Calculated properties

crystal	symmetry	functional	result
V3Cr2	No. 139	DFT (r2SCAN)	bulk resistivity times mean free path along the axis where the product is largest 8.49 ×10⁻¹⁶ Ω m²; current spin polarization -32 %
Sc5MgCo4	No. 123	DFT (r2SCAN)	bulk resistivity times mean free path along the axis where the product is largest 30.5 ×10⁻¹⁶ Ω m²; current spin polarization 73 %
Ti4Ru	R-3m	DFT (r2SCAN)	bulk resistivity times mean free path along the axis where the product is largest 16.3 ×10⁻¹⁶ Ω m²
V4InC2S	P-6m2	DFT (r2SCAN)	bulk resistivity times mean free path along the axis where the product is largest 24.6 ×10⁻¹⁶ Ω m²; current spin polarization -1 %
Ca3Ag2Sn3	No. 63	DFT (r2SCAN)	bulk resistivity times mean free path along the axis where the product is largest 36.3 ×10⁻¹⁶ Ω m²
CaAu4In5	C2/m	DFT (r2SCAN)	bulk resistivity times mean free path along the axis where the product is largest 18.5 ×10⁻¹⁶ Ω m²
MnAu4Sn	No. 123	DFT (r2SCAN)	bulk resistivity times mean free path along the axis where the product is largest 38.6 ×10⁻¹⁶ Ω m²
CaPd4As2	No. 136	DFT (r2SCAN)	bulk resistivity times mean free path along the axis where the product is largest 20.0 ×10⁻¹⁶ Ω m²
Mg3TiZn8	No. 156	DFT (r2SCAN)	bulk resistivity times mean free path along the axis where the product is largest 40.6 ×10⁻¹⁶ Ω m²
Y2MgTe3	No. 167	r²SCAN+rVV10	bulk resistivity times mean free path along the axis where the product is largest 35.0 ×10⁻¹⁶ Ω m²
Sr2ScIrO6	No. 12	DFT (r2SCAN)	bulk resistivity times mean free path along the axis where the product is largest 33.7 ×10⁻¹⁶ Ω m²; current spin polarization -100 %
ScTi2Co2	No. 127	DFT (r2SCAN)	bulk resistivity times mean free path along the axis where the product is largest 25.9 ×10⁻¹⁶ Ω m²
CuAgAu6	P4/mmm	DFT (r2SCAN)	bulk resistivity times mean free path along the axis where the product is largest 10.7 ×10⁻¹⁶ Ω m²
Cu3SbS2	No. 12	DFT (r2SCAN)	bulk resistivity times mean free path along the axis where the product is largest 41.3 ×10⁻¹⁶ Ω m²
MnFePd4	No. 65	DFT (r2SCAN)	bulk resistivity times mean free path along the axis where the product is largest 54.9 ×10⁻¹⁶ Ω m²
Pd15Sn4Bi	P4/mmm	DFT (r2SCAN)	bulk resistivity times mean free path along the axis where the product is largest 64.2 ×10⁻¹⁶ Ω m²
RhCuZn4	No. 63	DFT (r2SCAN)	bulk resistivity times mean free path along the axis where the product is largest 12.6 ×10⁻¹⁶ Ω m²
Mg2InAl	P4/mmm	DFT (r2SCAN)	bulk resistivity times mean free path along the axis where the product is largest 9.94 ×10⁻¹⁶ Ω m²
Hf2Zr2C3	No. 12	DFT (r2SCAN)	bulk resistivity times mean free path along the axis where the product is largest 33.2 ×10⁻¹⁶ Ω m²
CoNiZn4	Cmmm	DFT (r2SCAN)	bulk resistivity times mean free path along the axis where the product is largest 25.9 ×10⁻¹⁶ Ω m²
Sc2HfAl3	No. 74	DFT (r2SCAN)	bulk resistivity times mean free path along the axis where the product is largest 19.9 ×10⁻¹⁶ Ω m²; current spin polarization 6 %
MgPt4Ge2	No. 136	DFT (r2SCAN)	bulk resistivity times mean free path along the axis where the product is largest 14.0 ×10⁻¹⁶ Ω m²
Sr2Rh3Sb2	No. 12	DFT (r2SCAN)	bulk resistivity times mean free path along the axis where the product is largest 110 ×10⁻¹⁶ Ω m²
YB	No. 123	DFT (r2SCAN)	bulk resistivity times mean free path along the axis where the product is largest 53.0 ×10⁻¹⁶ Ω m²; current spin polarization 4 %